r2SCAN+U predicts that Cu<sub>3</sub>Cr<sub>4</sub>O<sub>12</sub> in No. 204 has a d<sub>NN</sub>(Cu–O) of 1.84 Å and a d<sub>NN</sub>(Cr–O) of 1.91 Å. r2SCAN+U predicts that Rb<sub>2</sub>PuBr<sub>2</sub>Cl<sub>4</sub> in No. 12 has an E<sub>VBM</sub> − E<sub>VBM</sub>(opposite spin) of 0.37 eV and a width of the fully spin-polarized energy window above the CBM of 1.10 eV. r2SCAN+rVV10 shifted to the HSE06 gap gives C<sub>12</sub>H<sub>16</sub>N<sub>2</sub>O<sub>5</sub>S in No. 2 a long-wavelength refractive index of 1.68, an ion-clamped dielectric constant of 2.82, a real part of the complex refractive index at 589 nm of 1.71, a birefringence in the long-wavelength limit of 0.274, a birefringence value (Δn) at λ = 589 nm of 0.311 and an Abbe's number of 29. r²SCAN predicts that La<sub>6</sub>In<sub>5</sub>Sn in No. 65 has a calculated E<sub>gap</sub> of 0.00 eV. r²SCAN gives La<sub>5</sub>Au<sub>4</sub>In in No. 123 a maximum ρλ over the transport axes of 17.1 ×10⁻¹⁶ Ω m². r²SCAN predicts that Sc<sub>6</sub>CuC<sub>4</sub> in No. 63 has a bare conduction-electron plasma energy E<sub>p</sub> of 1.90 eV, a minimum Drude plasma frequency over polarization directions of 0.82 eV, an energy of the lowest plasmon mode of 12.11 eV, a total solar absorptance of an opaque surface of 54 %, a visible transmittance T<sub>vis</sub> at a film thickness of 10 nm of 29 % and a width of the hyperbolic frequency range of 0.08 eV. r²SCAN predicts that ScSe in No. 194 has a maximum ρλ over the transport axes of 22.6 ×10⁻¹⁶ Ω m². r²SCAN predicts that Ba<sub>2</sub>Ag<sub>3</sub>GaAl<sub>4</sub> in No. 115 has an average net Bader charge per Ba atom of 1.22 e, an average net Bader charge per Ag atom of -1.40 e, an average net Bader charge per Ga atom of -0.94 e and an average net Bader charge per Al atom of 0.68 e.